DFT results

compound	symmetry	method	formation energy from the elements [eV per atom]
tetragonal AcNdON	P4/mmm	r2SCAN	-2.20